Compound  Symmetry  Functional  Result
HgWMoSe4  P21/m  r2SCAN+rVV10  calculated density 8.68 g/cm3; E$_{compound}$ − E$_{competing}$ phases 11 meV atom⁻¹; cohesive energy E$_{c}$ 4.26 eV atom⁻¹
In4 Ra1 Se7  No. 15  r²SCAN  calculated density 4.98 g/cm3; E$_{compound}$ − E$_{competing}$ phases 60 meV atom⁻¹; cohesive energy E$_{c}$ 3.35 eV atom⁻¹
Li2 S1 Se1 Zn1  No. 160  r²SCAN  calculated density 3.33 g/cm3; cohesive energy E$_{c}$ 3.25 eV atom⁻¹
In2 Zr1  No. 141  r²SCAN  calculated density 8.02 g/cm3; E$_{compound}$ − E$_{competing}$ phases -13 meV atom⁻¹; cohesive energy E$_{c}$ 3.90 eV atom⁻¹; Fermi-level density of states 0.32 per eV per atom
As1 Ir2 Sb5  No. 12  r²SCAN  calculated density 9.10 g/cm3; E$_{compound}$ − E$_{competing}$ phases 36 meV atom⁻¹; cohesive energy E$_{c}$ 4.11 eV atom⁻¹; Fermi-level density of states 0.00 per eV per atom
Ag1 Ga1 Se4 Zn2  No. 7  r²SCAN  calculated density 5.44 g/cm3; E$_{compound}$ − E$_{competing}$ phases 16 meV atom⁻¹; cohesive energy E$_{c}$ 3.02 eV atom⁻¹
In14 Mg3 N24 Sn3 Y4  No. 143  r²SCAN  calculated density 6.28 g/cm3; E$_{compound}$ − E$_{competing}$ phases 81 meV atom⁻¹; cohesive energy E$_{c}$ 4.18 eV atom⁻¹; Fermi-level density of states 0.03 per eV per atom
LiFe2Ga2RhO8  P43212  r2SCAN+U  calculated density 5.64 g/cm3; E$_{compound}$ − E$_{competing}$ phases 19 meV atom⁻¹
As1 La3 O12 V2  No. 15  r²SCAN  calculated density 5.40 g/cm3; cohesive energy E$_{c}$ 6.27 eV atom⁻¹
Ba3 O9 Tb4  No. 4  r²SCAN  calculated density 7.15 g/cm3; E$_{compound}$ − E$_{competing}$ phases 26 meV atom⁻¹
Ba3Sr2In2Se6  R-3m  r²SCAN  calculated density 4.85 g/cm3; E$_{compound}$ − E$_{competing}$ phases 55 meV atom⁻¹; cohesive energy E$_{c}$ 4.17 eV atom⁻¹
Al2 Cu1 Na1 Te4  No. 7  r2SCAN+rVV10  calculated density 4.46 g/cm3; E$_{compound}$ − E$_{competing}$ phases 51 meV atom⁻¹; cohesive energy E$_{c}$ 3.40 eV atom⁻¹
Fe2 Mn1  No. 227  r²SCAN  calculated density 7.10 g/cm3; E$_{compound}$ − E$_{competing}$ phases 132 meV atom⁻¹; cohesive energy E$_{c}$ 4.05 eV atom⁻¹; Fermi-level density of states 0.76 per eV per atom
K3 S6 Sc1 Y2  No. 12  r²SCAN  calculated density 2.95 g/cm3; E$_{compound}$ − E$_{competing}$ phases 8 meV atom⁻¹; cohesive energy E$_{c}$ 4.84 eV atom⁻¹
Ba1 Be1 Nd2 O5  No. 140  r²SCAN  calculated density 7.07 g/cm3; E$_{compound}$ − E$_{competing}$ phases 31 meV atom⁻¹
Cs2MgCl4  Fd-3m  r²SCAN  calculated density 2.73 g/cm3; E$_{compound}$ − E$_{competing}$ phases 105 meV atom⁻¹; cohesive energy E$_{c}$ 3.35 eV atom⁻¹